Relaxed structures from a DFT study of interstitial Si in GaAl3P4 (P-43m)

They can include metastable forms and reference structures, such as a clean host or a free molecule. Learned potentials proposed many of the starting structures, and made any amorphous part.

A periodic cell (Al36Ga12P48Si, charge +1, atomic moments summing to 0.5 μB), relaxed in r2SCAN with forces of up to 0.11 eV/Å left:
97
Lattice="5.4726 10.9453 5.4726 5.4726 5.4726 -10.9453 -5.4726 10.9453 -5.4726" pbc="T T T"
Al 0.087 13.775 -13.783
P 1.399 15.077 -12.291
P 4.086 23.252 -12.31
Ga -0.019 11.008 -10.987
Al -2.698 13.684 -10.968
Al 2.658 8.287 -10.944
Al 2.753 13.676 -10.946
Ga 0.01 16.426 -10.936
Al 2.735 19.172 -10.94
P 4.116 9.565 -9.595
P 1.383 12.313 -9.594
P -1.351 15.052 -9.583
P 4.103 15.057 -9.587
P 1.373 17.803 -9.58
P 4.096 20.541 -9.58
Al 8.135 16.401 -8.28
Al 0.008 8.243 -8.237
Al 5.454 8.18 -8.216
Al 2.745 10.94 -8.229
Al -2.667 10.994 -8.248
Al 0.047 13.704 -8.228
Al 5.459 13.672 -8.237
Al 2.744 16.432 -8.219
Al 0.011 19.169 -8.212
Al 5.456 19.166 -8.221
Al 2.748 21.919 -8.211
P 9.412 17.937 -6.993
P 4.092 6.819 -6.857
P 1.385 9.577 -6.858
P 6.835 9.554 -6.873
P -1.31 12.329 -6.865
P 4.104 12.307 -6.864
P 6.809 15.052 -6.871
P 6.802 20.568 -6.867
P 4.139 23.334 -6.917
P 1.388 15.073 -6.845
P 4.094 17.808 -6.847
P 1.38 20.542 -6.85
Ga 10.292 16.462 -5.553
Ga 0.017 5.451 -5.456
Al 2.736 8.198 -5.484
Ga 5.441 10.902 -5.498
Ga 0.049 10.956 -5.484
Al 8.083 13.601 -5.519
Al -2.648 13.718 -5.52
Al 2.746 13.681 -5.496
Ga 0.028 16.449 -5.472
Ga 5.456 16.426 -5.489
Al 2.735 19.178 -5.474
Si -4.169 10.12 -4.627
P 1.385 6.831 -4.107
P -1.311 9.58 -4.114
P 4.089 9.558 -4.111
P 1.397 12.322 -4.107
P 6.783 12.263 -4.112
P -3.952 12.364 -4.079
P 4.109 15.043 -4.126
P -1.334 15.073 -4.112
P 1.38 17.822 -4.082
P 6.822 17.807 -4.126
P 4.124 20.553 -4.142
P 9.308 14.958 -4.044
Al 0.059 2.775 -2.779
Al 0.037 13.701 -2.752
Al -2.737 16.405 -2.753
Al 2.755 16.416 -2.76
Al -2.73 5.472 -2.743
Al 2.764 5.476 -2.743
Al 0.037 8.191 -2.726
Al 2.743 10.938 -2.738
Al 5.459 13.672 -2.747
Al 8.098 16.442 -2.687
Al -0.024 19.148 -2.715
Al -2.606 10.962 -2.628
P 1.394 4.112 -1.37
P -1.36 6.839 -1.38
P 4.121 6.851 -1.377
P 1.385 9.574 -1.363
P 4.101 12.312 -1.371
P 1.391 15.066 -1.387
P 4.182 17.743 -1.421
P 1.495 20.507 -1.412
P -1.3 12.371 -1.327
P 6.815 15.019 -1.344
Ga 0.012 5.474 -0.007
Al 2.757 8.204 -0.002
Ga 0.015 10.935 0.002
Ga 5.483 10.95 -0.007
Al 2.742 13.688 -0.016
Ga 0.003 16.401 -0.012
Al 2.858 19.052 -0.027
P 1.348 12.338 1.339
P 1.397 17.764 1.326
P 1.381 6.842 1.359
P 4.114 9.587 1.376
P 6.867 12.323 1.35
P 4.104 15.052 1.366

A periodic cell (Al36Ga12P48Si, charge +1, atomic moments summing to 0.5 μB), relaxed in r2SCAN:
97
Lattice="5.4726 10.9453 5.4726 5.4726 5.4726 -10.9453 -5.4726 10.9453 -5.4726" pbc="T T T"
P 1.362 17.798 -15.027
Al 2.719 16.417 -13.665
Al 2.709 21.828 -13.694
P 4.09 12.315 -12.313
P 1.351 15.039 -12.311
P 4.072 17.783 -12.276
P 4.095 23.291 -12.318
Ga 4.589 21.011 -11.502
Ga 5.472 5.507 -10.943
Al 2.729 8.219 -10.941
Ga 5.461 10.94 -10.938
Al 2.724 13.677 -10.94
Ga -0.062 16.369 -10.943
Ga 5.463 16.401 -10.935
Al 2.599 19.033 -10.884
P 4.092 9.582 -9.569
P 1.361 12.309 -9.581
P 6.832 12.304 -9.551
P -1.408 15.018 -9.563
P 4.097 15.039 -9.569
P 6.835 17.773 -9.564
P 1.271 17.695 -9.526
P 3.925 20.356 -9.419
Al 0.019 8.23 -8.213
Al 5.448 8.206 -8.199
Al -2.73 10.964 -8.217
Al 2.728 10.951 -8.203
Al -0.007 13.671 -8.212
Al 5.46 13.673 -8.192
Al 2.724 16.386 -8.192
Al 8.213 16.406 -8.192
Al 5.491 19.104 -8.166
Al 2.67 21.913 -8.167
Al 5.435 24.65 -8.209
P 4.092 23.261 -6.852
P 4.084 6.839 -6.835
P 1.37 9.592 -6.831
P 6.815 9.559 -6.805
P -1.37 12.319 -6.839
P 4.084 12.322 -6.829
P 1.359 15.027 -6.833
P 6.842 15.04 -6.836
P 4.095 17.763 -6.832
P 9.56 17.798 -6.839
P 1.327 20.522 -6.828
P 6.835 20.531 -6.848
Ga 0.017 5.481 -5.471
Al 2.726 8.211 -5.464
Al -2.647 8.306 -5.45
Ga 5.441 10.948 -5.463
Ga 0.019 10.977 -5.466
Al -2.755 13.669 -5.482
Ga -0.013 16.412 -5.506
Ga 5.473 16.411 -5.458
Al 2.737 19.164 -5.493
Ga 5.461 21.891 -5.474
Al 2.733 13.693 -5.449
Al 8.183 13.704 -5.413
P 1.361 17.787 -4.157
P 1.365 6.847 -4.091
P -1.317 9.634 -4.062
P 4.086 9.579 -4.091
P 1.373 12.332 -4.074
P 6.815 12.318 -4.092
P -1.379 15.046 -4.13
P 4.097 15.065 -4.089
P 9.572 15.078 -4.104
P 6.839 17.794 -4.107
P 4.095 20.521 -4.107
Al -0.064 13.663 -2.75
Al 2.757 16.502 -2.761
Al 0.076 19.182 -2.76
Al 2.716 5.462 -2.73
Al 0.007 8.207 -2.715
Al 5.434 8.2 -2.719
Al 2.721 10.937 -2.715
Al 5.451 13.694 -2.721
Al 8.188 16.426 -2.727
P 1.352 4.101 -1.362
P 4.067 6.838 -1.36
P 4.077 12.328 -1.362
P 6.833 15.046 -1.366
P 1.389 15.054 -1.382
P 4.138 17.817 -1.355
P 1.369 9.567 -1.341
P 1.384 20.565 -1.348
Si 0.949 17.386 -0.776
Al 2.73 8.197 0.032
Ga 5.446 10.947 0.019
Al 8.189 13.667 0
Al 2.745 13.667 0.056
P 4.102 9.569 1.39
P 6.826 12.313 1.37
P 4.115 15.055 1.368
P 1.417 17.853 1.387
Al 5.468 13.675 2.745
Al 2.751 16.396 2.736

A periodic cell (Al18Ga6P24Si, charge +2), relaxed in r2SCAN with forces of up to 0.14 eV/Å left:
49
Lattice="-5.4726 -5.4726 5.4726 -5.4726 5.4726 5.4726 -5.4726 0 -10.9453" pbc="T T T"
P -6.789 -1.286 -9.483
Al -8.22 0.035 -8.152
P -6.852 1.395 -6.804
P -9.598 4.123 -6.814
Al -8.217 -2.734 -5.465
Ga -5.488 0.028 -5.456
Al -8.235 2.739 -5.45
Ga -10.918 -5.429 -5.432
Ga -10.933 -0.041 -5.411
P -9.551 -4.082 -4.06
P -12.3 -1.391 -4.064
P -6.89 -1.32 -4.116
P -9.597 1.382 -4.081
P -4.118 1.375 -4.058
Al -5.536 -2.663 -2.802
Al -10.939 -2.747 -2.695
Al -13.659 -0.038 -2.717
Al -8.235 0.023 -2.714
Al -10.938 2.74 -2.691
Al -5.518 2.745 -2.725
Al -2.798 0.031 -2.65
P -12.331 1.372 -1.361
P -9.571 -1.371 -1.348
P -4.145 -1.379 -1.299
P -6.858 1.375 -1.334
P -9.583 4.116 -1.322
Al -8.238 -2.734 0.038
Ga -10.997 -0.046 -0.005
Ga -5.506 0.03 0.046
Al -8.283 2.683 0.012
P -12.342 -1.382 1.385
P -6.831 -1.403 1.368
P -9.636 1.324 1.383
P -4.125 1.373 1.404
P -7.015 3.947 1.56
Al -13.691 -0.033 2.743
Al -8.159 -0.039 2.678
Al -5.501 -2.73 2.769
Al -5.466 2.693 2.829
P -6.855 -4.099 4.139
P -4.112 -1.376 4.11
P -9.611 -1.341 4.165
P -12.303 1.347 4.15
P -6.866 1.334 4.182
Si -9.709 1.244 4.354
Al -8.201 -2.733 5.538
Al -8.091 2.869 5.581
Ga -11.211 -0.235 5.706
P -9.606 1.34 6.832

A periodic cell (Al18Ga6P24Si), relaxed in r2SCAN with forces of up to 0.13 eV/Å left:
49
Lattice="-5.4726 -5.4726 5.4726 -5.4726 5.4726 5.4726 -5.4726 0 -10.9453" pbc="T T T"
P -6.795 -1.299 -9.54
Al -8.187 0.026 -8.171
P -9.536 -1.36 -6.802
P -6.841 1.402 -6.81
Al -8.234 2.746 -5.46
Ga -10.905 -5.412 -5.431
Al -8.176 -2.723 -5.422
Ga -10.9 0.007 -5.429
Ga -5.485 0.039 -5.435
P -12.27 -1.351 -4.057
P -6.816 -1.344 -4.069
P -9.562 1.383 -4.054
P -9.522 -4.093 -4.04
Al -10.917 -2.74 -2.699
Al -5.399 -2.678 -2.708
Al -13.655 0.007 -2.716
Al -8.191 -0.005 -2.7
Al -2.745 0.063 -2.686
Al -10.949 2.764 -2.711
Al -5.551 2.784 -2.677
P -12.315 1.389 -1.356
P -6.823 -4.009 -1.329
P -9.553 -1.378 -1.339
P -15.042 -1.323 -1.347
P -4.079 -1.3 -1.313
P -6.862 1.35 -1.303
P -9.617 4.115 -1.309
Ga -10.977 -0.032 -0.019
Ga -5.471 0.017 0.048
Al -8.213 -2.688 0.111
Al -8.311 2.665 0.08
P -12.332 -1.37 1.344
P -9.6 -4.062 1.434
P -6.841 -1.313 1.441
P -9.654 1.306 1.389
P -4.096 1.389 1.415
P -6.966 4.011 1.528
Al -5.483 -2.679 2.784
Al -13.64 -0.058 2.8
Al -8.191 0.104 2.792
Al -5.448 2.756 2.785
P -6.829 -4.053 4.147
P -9.52 -1.332 4.148
P -6.774 1.396 4.175
Ga -11.958 -0.991 4.748
Si -10.048 0.928 4.773
Al -8.137 2.816 5.506
Al -8.18 -2.718 5.565
P -9.523 1.459 6.909

A periodic cell (Al18Ga6P24Si, charge -1, atomic moments summing to 0.5 μB), relaxed in r2SCAN:
49
Lattice="-5.4726 -5.4726 5.4726 -5.4726 5.4726 5.4726 -5.4726 0 -10.9453" pbc="T T T"
P -6.796 -1.307 -9.552
Al -8.185 0.007 -8.166
P -9.549 -1.352 -6.784
P -6.832 1.397 -6.828
Ga -5.467 0.024 -5.483
Al -8.207 2.743 -5.46
Al -8.199 -2.731 -5.409
Ga -10.919 0.006 -5.422
P -12.29 -1.371 -4.07
P -6.833 -1.304 -4.107
P -9.569 1.388 -4.067
P -9.468 -4.135 -3.989
Al -10.907 -2.746 -2.715
Al -5.42 -2.615 -2.742
Al -8.209 0 -2.704
Al -2.708 0.062 -2.704
Al -5.507 2.698 -2.729
Al -10.962 2.756 -2.721
P -15.021 -1.354 -1.352
P -12.355 1.395 -1.374
P -6.889 -3.796 -1.35
P -9.607 -1.33 -1.344
P -4.079 -1.272 -1.332
P -6.864 1.345 -1.322
P -9.616 4.087 -1.332
Ga -11.005 0.012 -0.014
Al -8.252 -2.585 0.124
Ga -16.314 0.033 0.063
Ga -5.495 0.008 0.059
Al -8.274 2.698 0.051
P -9.568 -4.102 1.368
P -12.304 -1.382 1.355
P -9.663 1.356 1.375
P -4.095 1.362 1.43
P -6.896 -1.242 1.5
P -6.937 3.984 1.527
Al -5.514 -2.642 2.797
Al -5.454 2.725 2.801
Al -13.518 -0.096 2.928
Al -8.334 0.141 2.908
P -9.428 -1.602 4.062
P -6.756 -4.113 4.154
P -6.798 1.397 4.197
Ga -11.737 -0.964 4.796
Si -10.238 0.962 4.831
Al -8.137 -2.819 5.547
Al -8.168 2.822 5.494
P -9.555 1.524 6.918
Al -8.219 0.01 8.197

A periodic cell (Al18Ga6P24Si, charge +1, atomic moments summing to 0.3 μB), relaxed in r2SCAN with forces of up to 0.23 eV/Å left:
49
Lattice="-5.4726 -5.4726 5.4726 -5.4726 5.4726 5.4726 -5.4726 0 -10.9453" pbc="T T T"
P -6.857 1.375 -6.853
Al -8.215 -2.709 -5.52
Ga -5.458 0.053 -5.496
Al -8.21 2.741 -5.48
P -9.616 -4.139 -4.174
P -6.834 -1.34 -4.115
P -9.582 1.384 -4.116
Al -11.012 -2.733 -2.718
Al -2.735 0.007 -2.743
Al -8.206 0.068 -2.74
Al -10.95 2.745 -2.747
Si -8.338 -2.969 -2.612
P -4.092 -1.356 -1.367
P -12.331 1.398 -1.377
P -6.829 1.385 -1.366
P -9.592 4.088 -1.354
P -9.606 -1.301 -1.34
Ga -5.461 0.005 -0.008
Ga -10.986 0.098 0.041
Al -8.2 2.741 -0.001
Al -8.224 -2.729 0.067
P -9.572 -4.092 1.37
P -12.303 -1.366 1.359
P -6.831 -1.353 1.367
P -1.38 -1.374 1.361
P -9.56 1.392 1.384
P -4.1 1.371 1.356
P -6.846 4.092 1.383
Al -10.936 -2.729 2.736
Al -5.47 -2.732 2.728
Al -8.198 0.007 2.741
Al -2.74 0.008 2.717
Al -5.472 2.714 2.73
Al -10.898 2.764 2.732
Al -13.7 -0.112 2.756
P -6.842 -4.103 4.085
P -9.55 -1.383 4.097
P -4.109 -1.352 4.087
P -12.241 1.337 4.138
P -6.839 1.368 4.107
Ga -5.539 5.386 5.37
Al -8.196 -2.745 5.473
Ga -10.857 -0.092 5.547
Ga -5.472 0.002 5.465
Al -8.211 2.73 5.464
P -6.838 -1.358 6.833
P -9.568 1.368 6.847
Al -8.204 0.004 8.205
P -9.562 -1.387 9.547

A periodic cell (Al36Ga12P48Si, charge +2), relaxed in r2SCAN:
97
Lattice="5.4726 10.9453 5.4726 5.4726 5.4726 -10.9453 -5.4726 10.9453 -5.4726" pbc="T T T"
P 1.348 15.024 -12.299
Ga 0 10.951 -10.948
Al 2.741 13.666 -10.942
Ga -0.005 16.419 -10.943
Al 2.736 19.161 -10.816
P 4.078 9.603 -9.596
P 1.37 12.318 -9.58
P -1.369 15.055 -9.582
P 4.086 15.057 -9.575
P 4.121 20.548 -9.552
P 1.354 17.774 -9.55
Al -0.003 8.216 -8.214
Al 5.344 8.217 -8.207
Al 2.719 10.957 -8.203
Al 0.009 13.692 -8.231
Al 5.469 13.703 -8.202
Al 2.747 16.421 -8.19
Al 5.481 19.156 -8.194
Al 2.73 21.903 -8.192
Al 5.461 24.608 -8.215
P -1.351 12.305 -6.873
P 4.096 12.331 -6.856
P 4.075 6.832 -6.827
P 1.365 9.582 -6.845
P 6.835 9.589 -6.834
P 1.384 15.034 -6.849
P 6.84 15.062 -6.843
P 4.106 17.796 -6.841
P 1.37 20.531 -6.836
P 6.841 20.53 -6.841
P 4.098 23.266 -6.838
Al -2.732 13.69 -5.605
Al 2.734 2.744 -5.478
Ga 0 5.478 -5.475
Al 2.717 8.219 -5.467
Ga 0.004 10.946 -5.48
Al 2.758 13.696 -5.471
Al 8.197 13.702 -5.468
Ga 5.474 16.428 -5.472
Ga 0.078 16.493 -5.547
Al 2.745 19.167 -5.477
Al 8.191 19.153 -5.478
Ga 5.403 11.019 -5.399
P 1.368 6.846 -4.106
P -1.351 9.551 -4.127
P 4.101 9.561 -4.094
P -4.102 12.312 -4.106
P 1.398 12.301 -4.121
P 6.849 12.332 -4.094
P -1.357 15.062 -4.115
P 4.112 15.059 -4.105
P 9.567 15.052 -4.089
P 1.381 17.805 -4.099
P 6.838 17.795 -4.104
P 4.11 20.527 -4.112
Al 2.744 5.484 -2.756
Al 0.007 19.175 -2.751
Al 2.736 21.89 -2.764
Al 0.007 8.194 -2.733
Al 5.476 8.223 -2.717
Al -2.737 10.81 -2.74
Al 2.758 10.947 -2.728
Si -2.736 13.693 -2.741
Al 0.133 13.688 -2.739
Al 5.471 13.694 -2.73
Al 2.755 16.431 -2.745
Al 8.184 16.417 -2.738
P 1.352 4.13 -1.397
P -1.375 6.843 -1.378
P 4.091 6.859 -1.38
P 1.374 9.583 -1.387
P -1.37 12.309 -1.373
P 4.107 12.323 -1.37
P 1.396 15.075 -1.354
P 6.835 15.054 -1.366
P -1.352 17.824 -1.354
P 4.11 17.793 -1.377
P 1.386 20.525 -1.381
Ga -0.006 5.483 -0.009
Al 2.745 8.23 -0.005
Ga 5.475 10.955 -0.001
Al 2.755 13.683 0.005
Ga 0.005 16.428 0.002
Al 2.732 19.136 -0.014
Ga 0.066 10.884 0.064
P 1.35 6.873 1.349
P 4.104 9.589 1.365
P 1.377 12.331 1.373
P 6.844 12.323 1.363
P 4.107 15.057 1.365
P 1.372 17.789 1.369
Al 2.738 5.605 2.735
Al 2.739 10.946 2.737
Al 5.47 13.68 2.716
Al 2.735 16.41 2.732
P 4.099 12.334 4.096
Ga 5.408 10.876 5.406

A periodic cell (Al36Ga12P48Si, charge +4), relaxed in r2SCAN:
97
Lattice="5.4726 10.9453 5.4726 5.4726 5.4726 -10.9453 -5.4726 10.9453 -5.4726" pbc="T T T"
P 1.341 17.819 -15.011
Al 2.747 16.427 -13.633
P 4.073 12.328 -12.335
P 1.365 15.031 -12.325
P 4.085 23.24 -12.322
Al 2.751 13.696 -10.925
Al 2.758 19.119 -10.942
Ga 0.121 16.296 -10.811
P 1.359 12.32 -9.586
P 6.846 12.332 -9.555
P -1.391 15.032 -9.569
P 4.106 15.065 -9.572
P 1.371 17.807 -9.555
P 4.09 20.521 -9.589
P 6.829 23.249 -9.579
P 4.152 9.521 -9.513
Al 2.664 8.213 -8.207
Si 5.577 8.211 -8.2
Al 2.743 11.089 -8.166
Al 0.007 13.692 -8.182
Al 5.473 13.712 -8.21
Al 2.742 16.411 -8.195
Al 0.002 19.153 -8.166
Al 5.473 19.152 -8.236
Al 2.734 21.87 -8.207
Al 5.469 24.589 -8.206
P 4.157 6.9 -6.898
P 6.817 9.542 -6.867
P 1.356 9.582 -6.837
P -1.407 12.327 -6.849
P 4.132 12.353 -6.808
P 1.368 15.06 -6.831
P 6.863 15.055 -6.839
P 4.09 17.824 -6.846
P 1.364 20.531 -6.835
P 6.83 20.541 -6.849
P 4.094 23.251 -6.847
Ga 5.353 16.319 -5.579
Al 8.207 19.12 -5.614
Ga 5.465 10.95 -5.459
Al 8.201 13.648 -5.485
Al -2.728 13.726 -5.456
Al 2.727 13.707 -5.458
Ga 0.005 16.432 -5.464
Ga 10.921 16.415 -5.476
Al 2.699 19.156 -5.465
Ga 5.46 21.896 -5.479
Al 2.734 24.6 -5.478
Ga -0.112 11.06 -5.358
Al 2.747 8.25 -5.327
P 1.364 6.827 -4.101
P -1.399 9.571 -4.091
P 4.133 9.604 -4.064
P 1.392 12.319 -4.088
P 6.851 12.297 -4.107
P -1.35 15.049 -4.102
P 9.597 15.011 -4.13
P 4.098 15.052 -4.071
P 1.357 17.798 -4.089
P 6.828 17.791 -4.101
P 4.069 20.553 -4.124
Al 8.216 16.277 -2.774
Al -2.721 16.408 -2.768
Al 2.752 5.484 -2.72
Al 0.013 8.23 -2.727
Al 2.74 10.955 -2.697
Al 0.007 13.688 -2.724
Al 5.48 13.659 -2.743
Al 2.701 16.419 -2.732
Al -0.023 19.155 -2.728
Al 5.297 19.159 -2.735
Al 2.696 21.894 -2.735
P 1.365 4.092 -1.38
P 4.099 6.842 -1.358
P 1.37 9.579 -1.359
P -1.353 12.315 -1.365
P 4.11 12.329 -1.363
P 1.366 15.047 -1.365
P 6.84 15.045 -1.357
P 1.353 20.533 -1.354
P 4.067 17.772 -1.343
Ga 0.118 5.61 -0.122
Al 2.75 8.224 0
Ga 0.012 10.947 0.008
Ga 5.464 10.947 0
Al 2.735 13.686 -0.006
Ga -0.01 16.407 -0.009
Ga 5.463 16.413 -0.001
Al 2.7 19.155 0.008
P 4.105 9.579 1.37
P 1.373 12.322 1.363
P 6.834 12.318 1.364
P 4.104 15.052 1.36
Al 2.729 10.942 2.704
Al 5.47 13.688 2.704
Al 2.733 16.41 2.708
P 4.123 12.296 4.068

A periodic cell (Al36Ga12P48Si), relaxed in r2SCAN:
97
Lattice="5.4726 10.9453 5.4726 5.4726 5.4726 -10.9453 -5.4726 10.9453 -5.4726" pbc="T T T"
Al 0.051 13.771 -13.75
P 1.383 15.117 -12.342
Al 2.8 13.79 -11.006
Ga 0 16.467 -10.956
Al 2.745 19.173 -10.953
Si -0.611 12.072 -10.302
P 4.085 9.588 -9.605
P -1.375 15.13 -9.577
P 4.154 15.088 -9.604
P 1.384 17.807 -9.584
P 4.125 20.523 -9.571
P 1.477 12.585 -9.52
Al -2.511 11.047 -8.435
Al 5.47 19.043 -8.303
Al 5.469 8.229 -8.23
Al 2.705 10.96 -8.248
Al 5.472 13.679 -8.227
Al 2.734 16.399 -8.24
Al 2.773 21.887 -8.179
Al -0.005 13.801 -8.149
P 6.969 20.286 -6.982
P 4.099 6.866 -6.869
P 1.345 9.578 -6.88
P 6.841 9.589 -6.85
P 4.087 12.318 -6.864
P 6.851 15.027 -6.851
P 4.11 17.738 -6.879
P 4.066 23.486 -6.938
P -1.338 12.348 -6.838
P 1.371 15.121 -6.793
P 1.391 20.511 -6.83
Al 2.691 2.835 -5.475
Al 2.732 8.226 -5.498
Ga -0.002 10.955 -5.48
Ga 5.476 10.956 -5.479
Al -2.753 13.671 -5.488
Al 2.73 13.693 -5.485
Al 8.228 13.673 -5.473
Ga 5.48 16.388 -5.483
Al 2.616 18.956 -5.522
Al 8.297 19.044 -5.474
Ga -0.022 5.447 -5.426
Ga -0.067 16.405 -5.446
Ga 5.446 20.943 -5.444
P 9.609 15.079 -4.165
P 1.358 6.863 -4.127
P -1.377 9.592 -4.119
P 4.107 9.58 -4.12
P -4.119 12.328 -4.126
P 1.378 12.317 -4.116
P 6.867 12.308 -4.09
P -1.407 15.023 -4.103
P 4.108 15.039 -4.109
P 1.284 17.711 -4.075
P 6.873 17.741 -4.116
P 3.934 20.033 -3.964
Al -2.739 5.495 -2.751
Al -0.009 8.214 -2.766
Al 2.742 10.946 -2.754
Al -2.724 10.992 -2.766
Al 0.004 13.684 -2.753
Al 8.244 16.394 -2.751
Al 2.726 5.526 -2.74
Al 5.481 8.221 -2.744
Al 5.489 13.685 -2.738
Al 2.734 16.398 -2.736
Al 0.038 19.186 -2.715
Al 5.51 18.971 -2.638
P 1.482 20.588 -1.473
P 1.373 4.114 -1.392
P -1.377 6.853 -1.385
P 4.103 6.866 -1.37
P 1.374 9.565 -1.404
P -1.362 12.337 -1.381
P 4.115 12.311 -1.391
P 1.37 15.036 -1.371
P 6.809 15.104 -1.383
P -1.356 17.796 -1.38
P 4.08 17.716 -1.294
Ga 0.031 10.952 -0.052
Ga 0.083 21.857 -0.065
Ga 0.001 5.476 -0.019
Al 2.735 8.217 -0.006
Ga 5.472 10.944 -0.006
Al 2.756 13.676 -0.018
Ga 0.007 16.422 -0.01
Al 2.728 19.185 -0.038
P 1.41 12.267 1.313
P 6.837 12.336 1.322
P 1.369 6.842 1.357
P 4.119 9.563 1.36
P 4.095 15.024 1.397
P 1.375 17.804 1.352
Al 2.74 5.481 2.731
Al 2.755 10.918 2.725
Al 5.486 13.659 2.731
P 4.16 12.259 4.08

A periodic cell (Al36Ga12P48Si, charge -2), relaxed in r2SCAN:
97
Lattice="5.4726 10.9453 5.4726 5.4726 5.4726 -10.9453 -5.4726 10.9453 -5.4726" pbc="T T T"
Al 2.727 10.975 -13.687
P 1.354 15.03 -12.338
Al 2.732 8.247 -10.96
Ga 0.002 16.404 -10.952
Al 2.755 19.131 -10.972
Al 2.735 13.692 -10.948
P 4.109 9.591 -9.583
P 1.365 12.319 -9.581
P -1.384 15.039 -9.6
P 4.124 15.078 -9.622
P 1.393 17.742 -9.593
P 4.133 20.52 -9.637
Al 2.441 21.742 -8.512
Al 5.478 8.178 -8.253
Al 5.51 13.754 -8.268
Al -0.002 8.24 -8.217
Al -2.737 10.969 -8.231
Al 2.764 10.958 -8.189
Al 8.187 10.96 -8.213
Al 0.013 13.711 -8.216
Al 2.745 16.4 -8.228
Al 0.027 19.047 -8.155
Al 5.471 19.191 -8.239
Al 5.42 24.608 -8.211
P 6.906 9.457 -6.964
P 3.973 23.204 -6.97
P 4.104 6.819 -6.883
P -1.369 12.336 -6.862
P 4.082 12.489 -6.926
P 6.837 15.143 -6.887
P 4.082 17.833 -6.876
P 1.378 9.586 -6.841
P 1.352 15.093 -6.837
P 1.324 20.516 -6.815
P 6.826 20.559 -6.85
Al 8.281 13.851 -5.551
Al 2.653 8.079 -5.514
Al -2.746 8.24 -5.477
Ga -5.435 10.986 -5.512
Ga -0.007 10.962 -5.479
Al -2.723 13.703 -5.473
Al 2.731 13.741 -5.465
Ga 5.454 16.484 -5.49
Al 2.723 19.187 -5.476
Ga 5.413 21.955 -5.535
Ga -0.025 16.397 -5.437
Si 4.902 11.955 -4.868
Ga 6.035 9.951 -4.81
P 1.296 6.804 -4.089
P -1.365 9.584 -4.112
P -4.079 12.311 -4.137
P 1.343 12.355 -4.144
P 6.918 12.745 -4.078
P -1.374 15.047 -4.074
P 9.633 15.122 -4.131
P 4.064 15.169 -4.112
P 1.34 17.824 -4.122
P 6.846 17.822 -4.115
P 4.108 20.55 -4.121
P 3.892 9.149 -3.945
Al 2.965 11.081 -2.983
Al -0.003 2.763 -2.752
Al 8.196 16.414 -2.76
Al -0.026 19.181 -2.769
Al 2.736 5.477 -2.746
Al 0.047 8.268 -2.718
Al -2.733 10.94 -2.742
Al -0.017 13.661 -2.733
Al 5.423 13.839 -2.703
Al 2.704 16.494 -2.745
P 1.474 9.671 -1.466
P 1.365 4.113 -1.372
P -1.361 6.877 -1.386
P -1.346 12.274 -1.373
P 4.126 12.368 -1.363
P 1.362 15.074 -1.404
P -1.383 17.82 -1.388
P 4.088 17.828 -1.37
P 1.366 20.535 -1.408
P 4.096 6.781 -1.315
P 6.817 15.135 -1.324
Al 2.732 8.247 -0.064
Ga 0.056 10.914 -0.065
Al 8.205 13.679 -0.062
Ga 0.001 5.5 -0.006
Ga 5.466 10.969 0.003
Al 2.709 13.689 -0.022
Ga 0.004 16.436 -0.021
Ga 5.411 16.432 0.037
P 1.386 6.879 1.342
P 4.077 9.609 1.35
P 1.343 12.34 1.335
P 6.843 12.345 1.356
P 4.053 15.044 1.368
P 1.359 17.814 1.357
Al 2.73 11.007 2.691
P 4.1 12.35 4.083
